DFT results

crystal	space group	case	theory	remark	result
[ZnCl4]2− in water	-	tetrahedral, singlet	ωB97M-V/SMD//B3LYP-D4 with no outer waters	-	Wiberg bond order from Zn to Cl 0.21
gaseous Ru(PhEt)(cod)	-	name: (1,5-cyclooctadiene)(ethylbenzene)ruthenium	ωB97M-V//ωB97X-D3(BJ)	not checked against measurements; the ion is at best metastable	anion vertical detachment energy 0.23 eV
Pd2Si (palladium silicide)	P-62m	silicon antisite on the palladium site (Si(Pd)), the 3f Pd site	r2SCAN + dilute-defect thermodynamics	not checked against measurements; the crystal distorts easily, so it may depend on the cell; may depend on the cell's size	effective formation energy at low temperature (stoichiometric crystal) 2.32 eV
amorphous In-Ga-Zn-O (In:Ga:Zn = 2:3:1)	-	O atom (bonded to 1 In and 2 Ga; 3.08 Å from the defect) at interstitial H (charge +1; as a hydroxyl; nearest metals Ga at 2.4 Å, Zn at 2.8 Å, In at 2.8 Å, In at 3.4 Å and In at 3.5 Å)	DFT-r2SCAN	not checked against measurements; a learned potential made the glass; without the cell's charged background, about 0.2 eV higher per unit of positive charge; with the core hole its sign may differ	initial-state O 1s binding-energy shift (relative to its element's mean in the defect-free film) 0.12 eV; initial-state O 1s binding-energy shift (relative to the same atom without the defect) 0.09 eV
O_i defect in amorphous In-Ga-Zn oxide, cation ratio In:Ga:Zn = 1:3:2	-	at a site where it rests at charge 0 as a peroxide ion, with O bonded to Ga at 1.92 Å, Zn at 2.12 Å, and O bonded to Ga at 1.89 Å, Zn at 2.00 Å	HSE06 (relaxed in HSE06)	a learned potential made the glass; not checked against measurements, and a related check on crystals missed; one site in one model	effective correlation energy U -0.77 eV
vacancy-compensated antipolar Pbca-HfO2 (3.12 cation% Y, 3.12 cation% Gd, 1.56% of O sites vacant)	-	stress-free, one quasi-random Hf30YGdO63 cell	r2SCAN+rVV10	-	effective coordination number of Y 6.8; mean bond length of Y 2.261 Å; effective coordination number of Hf 6.7; mean bond length of Hf 2.132 Å; effective coordination number of Gd 6.0; mean bond length of Gd 2.285 Å
MeOH adsorbed on a free monolayer of WS2	-	coverage 0.72 per nm², intact	r2SCAN+rVV10	not checked against measurements	adsorption energy (negative if bound) -0.23 eV
low-density a-InGaZnO4 model with ρ = 4.75 g·cm⁻³	-	Zn atom (neighbours O at 1.81, 1.86 and 2.03 Å; nearest metal In at 3.13 Å; 2.93 Å from the defect) at an O vacancy (charge +2; the missing O was bonded to 2 In, 1 Ga and 1 Zn; nearest metals Ga at 2.1 Å, In at 2.2 Å, In at 2.7 Å, Zn at 2.9 Å and Ga at 3.1 Å)	HSE06 on r2SCAN geometries	such values missed their lab check; a learned potential made the glass; includes a lasting rearrangement of the glass; the sign means little, as η is near 1	quadrupole coupling C_Q of ⁶⁷Zn -49.9 MHz; field-gradient asymmetry η 0.97